Calculated properties

When Hf0.51Zr0.28Al0.11Si0.1O1.94 glass is calculated with r2SCAN+rVV10 (remark: a learned potential made the glass), the volumetric mass density is 7.018 g/cm3, the Young's modulus is 135 GPa, the mean cation coordination number is 5.95, the mean bond length is 2.052 Å and the ΔE_f is -3.56 eV/atom.

When Hf0.71Nb0.29O2.15 glass is calculated with r2SCAN+rVV10 (remark: a learned potential made the glass), the volumetric mass density is 8.044 g/cm3, the Young's modulus is 139 GPa, the mean cation coordination number is 6.45, the mean bond length is 2.082 Å and the ΔE_f is -3.46 eV/atom.

When Si0.56Ca0.32Al0.12O1.62 glass is calculated with r2SCAN+rVV10 (remark: a learned potential made the glass), the volumetric mass density is 2.664 g/cm3, the Young's modulus is 71.1 GPa, the mean cation coordination number is 4.70, the mean bond length is 1.970 Å and the ΔE_f is -3.15 eV/atom.

We ran r2SCAN+rVV10 on In0.53Ga0.2Zn0.18Sn0.09O1.45 glass (remark: a learned potential made the glass) and found that its volumetric mass density is 6.404 g/cm3, its Young's modulus is 105 GPa, its mean cation coordination number is 5.21, its mean bond length is 2.079 Å and its ΔE_f is -1.80 eV/atom.

We ran r2SCAN+rVV10 on Al0.61Mg0.31Si0.08O1.39 glass (remark: a learned potential made the glass) and found that its volumetric mass density is 3.045 g/cm3, its Young's modulus is 133 GPa, its mean cation coordination number is 4.56, its mean bond length is 1.863 Å and its ΔE_f is -3.13 eV/atom.

We ran r2SCAN on amorphous Co70Ga20B10 (remark: a learned potential made the glass) and found that its volumetric mass density is 8.443 g/cm3, its average coordination number is 12.2, its mean bond length is 2.494 Å and its ΔE_f is 0.0253 eV/atom.

We ran r2SCAN+rVV10 on amorphous La88Si12 oxide (remark: a learned potential made the glass) and found that its volumetric mass density is 5.960 g/cm3, its Young's modulus is 76.7 GPa, its mean cation coordination number is 6.27, its mean bond length is 2.401 Å and its ΔE_f is -3.62 eV/atom.

We ran r2SCAN on glassy Fe0.37Co0.3B0.17Si0.16 (remark: a learned potential made the glass) and found that its volumetric mass density is 7.154 g/cm3, its average coordination number is 12.0, its mean bond length is 2.452 Å and its ΔE_f is -0.0851 eV/atom.

We ran r2SCAN+rVV10 on amorphous Si53Al35Y12 oxynitride with 25% N (remark: a learned potential made the glass) and found that its volumetric mass density is 3.180 g/cm3, its Young's modulus is 132 GPa, its mean cation coordination number is 4.38, its mean bond length is 1.846 Å and its ΔE_f is -2.64 eV/atom.

We ran r2SCAN+rVV10 on B0.6Mg0.22Zr0.18O1.48 glass (remark: a learned potential made the glass) and found that its volumetric mass density is 3.095 g/cm3, its Young's modulus is 78.7 GPa, its mean cation coordination number is 4.21, its mean bond length is 1.776 Å and its ΔE_f is -2.86 eV/atom.

When Se0.62Sb0.2Ge0.12Ga0.06 glass is calculated with a learned potential, the volumetric mass density is 4.731 g/cm3, the atomic density is 33.05 atoms/nm³ and the average coordination number is 2.714.

When Hf0.54Ti0.35La0.11O1.94 glass is calculated with r2SCAN+rVV10 (remark: a learned potential made the glass), the volumetric mass density is 7.163 g/cm3, the Young's modulus is 122 GPa, the mean cation coordination number is 6.25, the mean bond length is 2.112 Å and the ΔE_f is -3.60 eV/atom.